Computed values

PbHgSe2 (space group P-4m2, No. 115) | r2SCAN | computed band gap 0.35 eV
ZrGa2 (space group Fddd, No. 70) | LDA | computed band gap 0.00 eV